[r²SCAN+U] Li4MnFe3(BO3)4 (P1): ⟨V_Bader⟩(Li) = 3.0 Å^3, ⟨V_Bader⟩(Mn) = 10.8 Å^3, ⟨V_Bader⟩(Fe) = 10.6 Å^3, ⟨V_Bader⟩(B) = 1.5 Å^3, ⟨V_Bader⟩(O) = 14.6 Å^3
[r²SCAN] Fe2RuGa (P4/mmm): worst-axis resistivity scaling figure of merit ρ_0 × λ = 15.1 ×10⁻¹⁶ Ω m², degree of transport spin polarisation = 34 %
[r²SCAN+U] PbCu2(TeO3)2Cl2 (P21): convex hull distance ΔE_hull = 0.0 meV atom⁻¹, ρ = 5.72 g/cc, E_form (SOC) = -1.090 eV per atom
[r²SCAN] RaUSi2O8 (Cmcm): energy offset between the first and second valence bands = 0.00 eV
[r²SCAN+rVV10] Na3Y3NpTe8 (R-3m): formation enthalpy = -1.46 eV per atom
[r²SCAN+rVV10] C8H24Cu5N34 (P-1): net spin moment = 0.00 Bohr magnetons per atom
[r²SCAN] ordered LaIn0.5Ga0.5 (Fm-3m): imaginary part of the dielectric constant due to interband transitions at 3 eV = 10, imaginary part of the dielectric constant due to interband transitions at 5 eV = 6.5
[r²SCAN] Li3MnPtO6 (C2): hole effective mass at 2° from the a* axis = 5.9 m₀, hole effective mass m_h* at 2° from [001] = 15 m₀, m_h* (∥ b) = 20 m₀
[r²SCAN+rVV10] C7H6FNS (P-1): ⟨q_Bader⟩(C) = 0.11 e, ⟨q_Bader⟩(H) = 0.21 e, ⟨q_Bader⟩(N) = -1.29 e, ⟨q_Bader⟩(S) = -0.06 e, ⟨q_Bader⟩(F) = -0.69 e
[r²SCAN+U] CsAgNpBr5 (C2/c): convex hull distance ΔE_hull = 39 meV atom⁻¹, ρ = 4.56 g/cc
[r²SCAN] ordered Ba2.5Sr0.5Pt2 (C2/m): nearest-neighbour Ba–Pt distance = 3.04 Å, nearest-neighbour Sr–Pt distance = 3.19 Å
[r²SCAN] Na2CuPdF8 (Cmmm): average volume per atom = 13.1 Å³/atom
[r²SCAN+rVV10] NbIr2Te6 (C2/m): plasma energy = 2.79 eV, √⟨v_F²⟩ = 4.00 ×10⁵ m/s, ρ_0λ product = 27.3 ×10⁻¹⁶ Ω m², smallest intraband plasma frequency = 2.06 eV, maximum Drude plasma frequency = 3.70 eV, ρ_0λ along the best axis = 16.6 ×10⁻¹⁶ Ω m²
[r²SCAN] MgHfNi2 (Fm-3m): total DOS at the Fermi energy calculated with SOC = 0.62 per eV per atom, E_coh with spin-orbit coupling = 4.55 eV per atom
[r²SCAN+U] FeNbO4 (I-4m2): formation enthalpy = -2.43 eV per atom
[r²SCAN] Ta2B (I4/mcm): shortest B–B distance = 2.43 Å, nearest-neighbour Ta–B distance = 2.48 Å